## ordered Mg$_{0.5}$Zn$_{0.5}$Rh (space group P4/mmm), neutral magnesium-on-zinc antisite defect, relative to the pure elements, supercell of 32 atoms
PET-OMAD-S (machine-learned potential) results
formation energy E$_{f}$: 0.0 eV